With DFT (r2SCAN), we obtain for ordered BeTe0.5Se0.5 (#122) a field gradient Vzz (Se) of 1.69 ×10²¹ V/m² and a field gradient's asymmetry (Se) of 0.00.
Calculations on Cr2PaB6 (#71) with DFT (r2SCAN) yield a field gradient Vzz (Cr) of 5.20 ×10²¹ V/m², a field gradient's asymmetry (Cr) of 0.49, a quadrupole coupling size (Cr) of 18.9 MHz and a highest NQR line (Cr) of 9.80 MHz.
With DFT (r2SCAN), we obtain for In6PtSi2O9 (#225) a field gradient Vzz (Pt) of 0.00 ×10²¹ V/m², a field gradient Vzz (In) of -18.3 ×10²¹ V/m², a field gradient's asymmetry (In) of 0.00, a quadrupole coupling size (In) of 342 MHz, a highest NQR line (In) of 57.0 MHz and a field gradient Vzz (Si) of 0.00 ×10²¹ V/m².
Calculations on InPt3B (#166) with DFT (r2SCAN) yield a field gradient Vzz (In) of 7.34 ×10²¹ V/m², a field gradient's asymmetry (In) of 0.00, a quadrupole coupling size (In) of 137 MHz, a highest NQR line (In) of 22.8 MHz, a field gradient Vzz (B) of -0.71 ×10²¹ V/m² and a field gradient's asymmetry (B) of 0.00.
With DFT (r2SCAN), we obtain for Pt6Ca2BP (#59) a field gradient Vzz (Ca) of 0.37 ×10²¹ V/m², a field gradient's asymmetry (Ca) of 0.25, a quadrupole coupling size (Ca) of 0.364 MHz, a highest NQR line (Ca) of 0.077 MHz, a field gradient Vzz (B) of 0.50 ×10²¹ V/m² and a field gradient's asymmetry (B) of 0.38.
Calculations on ZnMg4Ca (#51) with DFT (r2SCAN) yield a field gradient Vzz (Ca) of 1.52 ×10²¹ V/m², a field gradient's asymmetry (Ca) of 0.52, a quadrupole coupling size (Ca) of 1.50 MHz, a highest NQR line (Ca) of 0.313 MHz, a field gradient Vzz (Zn) of -1.11 ×10²¹ V/m² and a field gradient's asymmetry (Zn) of 0.78.
With r²SCAN+rVV10, we obtain for MnCd2MgTe4 (#25) a field gradient Vzz (Mn) of 0.58 ×10²¹ V/m², a field gradient's asymmetry (Mn) of 0.03, a quadrupole coupling size (Mn) of 4.64 MHz and a highest NQR line (Mn) of 1.39 MHz.
With DFT (r2SCAN), we obtain for ZnAu2Cu (#119) a field gradient Vzz (Cu) of 1.14 ×10²¹ V/m², a field gradient's asymmetry (Cu) of 0.02, a quadrupole coupling size (Cu) of 6.08 MHz, a highest NQR line (Cu) of 3.04 MHz, a field gradient Vzz (Zn) of 0.45 ×10²¹ V/m² and a field gradient's asymmetry (Zn) of 0.05.
Calculations on NaH2As3O9 (P-1) with DFT (r2SCAN) yield a field gradient Vzz (Na) of -0.84 ×10²¹ V/m², a field gradient's asymmetry (Na) of 0.66, a quadrupole coupling size (Na) of 2.10 MHz and a highest NQR line (Na) of 1.12 MHz.
With DFT (r2SCAN), we obtain for TlRbGeO3 (#2) a field gradient Vzz (Ge) of 12.6 ×10²¹ V/m², a field gradient's asymmetry (Ge) of 0.71, a quadrupole coupling size (Ge) of 59.7 MHz and a highest NQR line (Ge) of 9.54 MHz.
With r²SCAN+rVV10, we obtain for ScCe2Rb3S6 (#12) a field gradient Vzz (Sc) of 0.36 ×10²¹ V/m², a field gradient's asymmetry (Sc) of 0.24, a quadrupole coupling size (Sc) of 1.91 MHz and a highest NQR line (Sc) of 0.407 MHz.
With DFT (r2SCAN), we obtain for OsYRb2O6 (#225) a field gradient Vzz (Rb) of 0.02 ×10²¹ V/m², a field gradient Vzz (Y) of -0.03 ×10²¹ V/m², a field gradient Vzz (O) of 4.05 ×10²¹ V/m², a field gradient's asymmetry (O) of 0.03, a quadrupole coupling size (O) of 2.51 MHz and a highest NQR line (O) of 0.752 MHz.
With DFT (r2SCAN), we obtain for Au3Cs5F (#140) a field gradient Vzz (F) of -0.30 ×10²¹ V/m² and a field gradient's asymmetry (F) of 0.00.
Calculations on ZrHf2Sb (#63) with DFT (r2SCAN) yield a field gradient Vzz (Zr) of -9.88 ×10²¹ V/m², a field gradient's asymmetry (Zr) of 0.01, a quadrupole coupling size (Zr) of 42.0 MHz, a highest NQR line (Zr) of 12.6 MHz, a field gradient Vzz (Sb) of -3.25 ×10²¹ V/m² and a field gradient's asymmetry (Sb) of 0.02.
With r²SCAN+rVV10, we obtain for CmHCl2 (#160) a field gradient Vzz (H) of -0.53 ×10²¹ V/m², a field gradient's asymmetry (H) of 0.01, a quadrupole coupling size (H) of 0.036 MHz and a highest NQR line (H) of 0.027 MHz.
With DFT (r2SCAN), we obtain for Ga3RhRu2Zr3 (#189) a field gradient Vzz (Zr) of 3.39 ×10²¹ V/m², a field gradient's asymmetry (Zr) of 0.04, a quadrupole coupling size (Zr) of 14.4 MHz, a highest NQR line (Zr) of 4.33 MHz, a field gradient Vzz (Ru) of 9.69 ×10²¹ V/m² and a field gradient's asymmetry (Ru) of 0.00.
Calculations on AgCs2ClF8 (#71) with DFT (r2SCAN) yield a field gradient Vzz (Cl) of -76.4 ×10²¹ V/m², a field gradient's asymmetry (Cl) of 0.00, a quadrupole coupling size (Cl) of 151 MHz and a highest NQR line (Cl) of 75.4 MHz.
With DFT (r2SCAN), we obtain for AuIrS2 (P63/mmc) a field gradient Vzz (S) of 2.11 ×10²¹ V/m², a field gradient's asymmetry (S) of 0.00, a quadrupole coupling size (S) of 3.54 MHz and a highest NQR line (S) of 1.77 MHz.
With DFT (r2SCAN), we obtain for trigonal V2ErK3O8 a field gradient Vzz (V) of -2.77 ×10²¹ V/m², a field gradient's asymmetry (V) of 0.00, a quadrupole coupling size (V) of 3.48 MHz and a highest NQR line (V) of 0.746 MHz.
Calculations on Hg2KRb2Cl7 (#139) with r²SCAN+rVV10 yield a field gradient Vzz (Rb) of -1.89 ×10²¹ V/m², a field gradient's asymmetry (Rb) of 0.00, a quadrupole coupling size (Rb) of 6.10 MHz, a highest NQR line (Rb) of 3.05 MHz, a field gradient Vzz (K) of 0.29 ×10²¹ V/m² and a field gradient's asymmetry (K) of 0.00.
Calculations on InMnSc2C (#123) with DFT (r2SCAN) yield a field gradient Vzz (Sc) of -8.52 ×10²¹ V/m², a field gradient's asymmetry (Sc) of 0.10, a quadrupole coupling size (Sc) of 45.3 MHz, a highest NQR line (Sc) of 9.70 MHz, a field gradient Vzz (Mn) of -11.4 ×10²¹ V/m² and a field gradient's asymmetry (Mn) of 0.00.
With DFT (r2SCAN), we obtain for Ti4Ni2O (Fd-3m) a field gradient Vzz (Ni) of -1.34 ×10²¹ V/m², a field gradient's asymmetry (Ni) of 0.00, a quadrupole coupling size (Ni) of 5.26 MHz, a highest NQR line (Ni) of 2.63 MHz, a field gradient Vzz (O) of 0.32 ×10²¹ V/m² and a field gradient's asymmetry (O) of 0.00.
With DFT (r2SCAN), we obtain for Al4Ir2RhTi (#166) a field gradient Vzz (Ti) of -0.67 ×10²¹ V/m², a field gradient's asymmetry (Ti) of 0.67, a quadrupole coupling size (Ti) of 4.01 MHz, a highest NQR line (Ti) of 0.818 MHz, a field gradient Vzz (Rh) of 4.02 ×10²¹ V/m² and a field gradient's asymmetry (Rh) of 0.22.
Calculations on NaK2AsO4 (#11) with DFT (r2SCAN) yield a field gradient Vzz (Na) of 0.60 ×10²¹ V/m², a field gradient's asymmetry (Na) of 0.39, a quadrupole coupling size (Na) of 1.51 MHz, a highest NQR line (Na) of 0.776 MHz, a field gradient Vzz (As) of -1.85 ×10²¹ V/m² and a field gradient's asymmetry (As) of 0.43.
Calculations on Pb(OH)I (Pnma) with DFT (r2SCAN) yield a field gradient Vzz (H) of 4.28 ×10²¹ V/m², a field gradient's asymmetry (H) of 0.00, a quadrupole coupling size (H) of 0.296 MHz, a highest NQR line (H) of 0.222 MHz, a field gradient Vzz (I) of 7.48 ×10²¹ V/m² and a field gradient's asymmetry (I) of 0.12.
Calculations on ZnCd2Te2Se (#36) with r²SCAN+rVV10 yield a field gradient Vzz (Te) of -1.51 ×10²¹ V/m², a field gradient's asymmetry (Te) of 0.53, a field gradient Vzz (Se) of 3.03 ×10²¹ V/m² and a field gradient's asymmetry (Se) of 0.24.
With r²SCAN+U, we obtain for V2OF5 (Pc) a field gradient Vzz (O) of -0.62 ×10²¹ V/m², a field gradient's asymmetry (O) of 0.45, a quadrupole coupling size (O) of 0.383 MHz and a highest NQR line (O) of 0.111 MHz.
With DFT (r2SCAN), we obtain for Zn6Pt2Rh (#12) a field gradient Vzz (Rh) of 5.91 ×10²¹ V/m² and a field gradient's asymmetry (Rh) of 0.21.
With r²SCAN+U, we obtain for Rb3Cu2NiCl9 (P-3m1) a field gradient Vzz (Cu) of 0.05 ×10²¹ V/m², a field gradient's asymmetry (Cu) of 0.00, a quadrupole coupling size (Cu) of 0.247 MHz, a highest NQR line (Cu) of 0.123 MHz and a field gradient Vzz (Ni) of 0.01 ×10²¹ V/m².
Calculations on HgCuTlCl5 (#15) with r²SCAN+U+rVV10 yield a field gradient Vzz (Tl) of 6.78 ×10²¹ V/m², a field gradient's asymmetry (Tl) of 0.25, a field gradient Vzz (Cu) of -17.2 ×10²¹ V/m², a field gradient's asymmetry (Cu) of 0.01, a quadrupole coupling size (Cu) of 91.5 MHz and a highest NQR line (Cu) of 45.7 MHz.
With DFT (r2SCAN), we obtain for calcite-type LuBO3 a field gradient Vzz (Lu) of -10.5 ×10²¹ V/m², a field gradient's asymmetry (Lu) of 0.00, a quadrupole coupling size (Lu) of 886 MHz, a highest NQR line (Lu) of 190 MHz, a field gradient Vzz (B) of 2.74 ×10²¹ V/m² and a field gradient's asymmetry (B) of 0.00.
With DFT (r2SCAN), we obtain for In6AgSr2 (#164) a field gradient Vzz (Sr) of 1.71 ×10²¹ V/m², a field gradient's asymmetry (Sr) of 0.00, a quadrupole coupling size (Sr) of 12.6 MHz, a highest NQR line (Sr) of 2.10 MHz, a field gradient Vzz (Ag) of -1.20 ×10²¹ V/m² and a field gradient's asymmetry (Ag) of 0.00.